Computed values

| formula | space group | functional | remark | mixing energy relative to NaI and NaF in the Fm-3m structure [meV atom⁻¹] |
|---|---|---|---|---|
| Na2IF | P4/mmm | r2SCAN | doubtful: it includes the strain energy of another functional's geometry | 370.8 |